Within HSEsol, the (010) facet of HgSnS (mercury tin sulfide) (P21/m) (9.9 Å film) is found to have an EA of 3.96 eV. Within DFT (PBEsol), Ta replacing vanadium (9-fold site) in V-Al compound V3Al (P4/mmm) (8.33% Ta) is found to have a DOS within ~0.4 eV of EF of 0.832 states/eV per atom. Within r2SCAN meta-GGA, the (100) facet of Sr-Co-Ga compound SrCo2Ga2 (P4/nmm) (8.3 Å film) (remark: doubtful) is found to have an E_vac − EF of 3.49 eV. Within r2SCAN meta-GGA, Sn substituting for Al (next to 1 Al) in Ca5Al4 (C2/m) (1 in 16) is found to have a substitution energy E_sub of -1.40 eV. Within TASK, the neutral As vacancy (site 2 of 3) in GaAl6As7 (gallium aluminum arsenide) (R3) (56-atom cell) is found to have a cell spin magnetic moment of 1 μ_B and a largest atomic spin magnetic moment of 0.229 μ_B. Pd substituting for Au in WPt6Au (P4/mmm) (1 in 4) was studied in DFT (PBEsol), where its substitution energy E_sub equals -0.24 eV. Within DFT-LDA, a (010)-oriented Sb2Se3 surface (P21/m) (8.0 Å film) (remark: doubtful: it includes the strain energy of another functional's geometry) is found to have a surface energy per unit area of 0.37 J/m². Within r2SCAN meta-GGA, the neutral Mn vacancy (6-fold site) in cubic CdMn7O12 (40-atom cell, from the pure elements) (remark: doubtful) is found to have a defect formation energy of 4.43 eV. Within HSE06 hybrid DFT, Si replacing Ga (site 3 of 4) in In3Ga5P8 (indium gallium phosphide) (Fmm2) (10% Si) is found to have a computed largest gap near EF of 1.676 eV and a computed energy gap between occupied and unoccupied states of 0.000 eV. Within DFT (PBEsol), a (001) film of Au3Ag4 (about 12 Å thick, with Hg for the outermost Ag) is found to have an E_vac − EF of 4.54 eV. Within optPBE-vdW, the (101) facet of Hf4SnGe (hafnium tin germanide) (P4/mcc) (8.4 Å film) is found to have an E_vac − EF of 3.83 eV. Within DFT (PBEsol), SrScAgSeTe2 (Cmcm) is found to have a polycrystalline transverse sound velocity of 2.087 km s⁻¹ and a θD^el of 233.1 K. Within HSEsol, the (110) surface of YScPt2 (Fm-3m) (7.1 Å film) is found to have a computed band gap of 0.00 eV. a (11-20)-oriented Ga4ZnAs4S surface (R3m) (4.0 Å film) was studied in DFT (PBEsol), where its surface energy per unit area equals 0.52 J/m². Within HISS, Ca2NbNi3As4 (calcium niobium nickel arsenide) (P-4m2) is found to have a DOS within ~0.4 eV of EF of 0.335 states/eV per atom. Within HSE06 hybrid DFT, NaH2S2O4 (C2) is found to have a computed largest gap near EF of 5.231 eV and a computed energy gap between occupied and unoccupied states of 5.231 eV. Within DFT (PBEsol), the (001) surface of Ba4InO (I41/a) (9.0 Å film) is found to have a computed band gap of 0.00 eV. the Ca-La-Pd compound Ca3LaPd4 (P4/mmm) was studied in r2SCAN+SOC, where its DOS within ~0.4 eV of EF equals 0.353 states/eV per atom. Within rev-vdW-DF2, the (100) surface of YbNi2Ge2 (I4/mmm) (6.0 Å film) is found to have an E_vac − EF of 4.14 eV. Within r2SCAN meta-GGA, the (10-11) facet of Pd-Cu-Sn compound Pd2CuSn4 (R-3m) (11.0 Å film) is found to have an average nearest-neighbor distance of 2.655 angstrom, a separation of the film's two opposite outermost atomic planes of 9.378 angstrom and a min. internuclear distance of 2.606 angstrom. Within PET-OMat-S (machine-learned potential), Tl2ZrCl4Br2 (C2/m) is found to have a minimum optical phonon frequency ω_min at the Γ point (imaginary modes negative) of 10.02 cm^-1. Within DFT (PBEsol), a neutral Pt vacancy in Pt2AgGa2 (P4/mbm) (30-atom cell) is found to have a DOS within ~0.4 eV of EF of 0.258 states/eV per atom. Within DFT (PBEsol), the (010) facet of Ba-In compound Ba2In (Pnma) (8.8 Å film) is found to have an E_vac − EF of 2.70 eV. Within HSE06 hybrid DFT, La3AgO6 (lanthanum silver oxide) (P2/m) is found to have a computed energy gap between occupied and unoccupied states of 2.528 eV.